Computed values

1. Cu (space group Fm3̄m, #225), mode I cleavage on (310), cut between atomic planes 0.56 Å apart: r2SCAN meta-GGA traction at a rigid opening displacement of 1.4 Å 14.7 GPa, traction at a rigid opening displacement of 1.9 Å 9.09 GPa, traction at a rigid opening displacement of 2.6 Å 4.13 GPa, traction at a rigid opening displacement of 3.6 Å 1.20 GPa
2. Al (space group Fm-3m), cleavage through a sheet of interstitial N in the (111) plane, 3.63 N per nm² or 1 per 4 primitive cells of the plane, neutral cell, cut between atomic planes 2.30 Å apart: r2SCAN meta-GGA traction at a rigid opening displacement of 2.2 Å 1.76 GPa